DFT results

Q: What does revTPSS give for Fe3NiP4 [Pm] (uniaxial [100] strain of +1.5%)?
A: The mean density of states in a window of roughly ±0.2 eV centred on E_F is 0.367 states/eV per atom, the strain energy E_s is 2.924 meV per atom and the uniaxial normal stress (compression negative) is 5.562 GPa.

Task: estimate the GFN1-xTB (tight binding) result for CSi7 [P-4m2].
Answer: mean density of states in a window of roughly ±0.2 eV centred on E_F 0.041 states/eV per atom, Hill-averaged shear modulus G_H 54.42 GPa, E_VRH 139.6 GPa, C11 193.2 GPa, C12 53.95 GPa and C13 78.75 GPa

Q: What does PBEsol give for Fe2CoNi [I-4m2] (uniaxial [110] strain of +1.2%)?
A: The mean density of states in a window of roughly ±0.2 eV centred on E_F is 0.893 states/eV per atom, the average Fermi velocity is 2.825 10⁵ m/s, the spin polarization P close to the Fermi level is -47.21 %, the maximum local spin moment is 2.542 Bohr magnetons, the strain energy E_s is 1.121 meV per atom and the uniaxial normal stress (compression negative) is 2.967 GPa.

Q: What does PBEsol give for CaBe2Ge2-type SrPt2As2?
A: The mean density of states in a window of roughly ±0.2 eV centred on E_F is 0.618 states/eV per atom.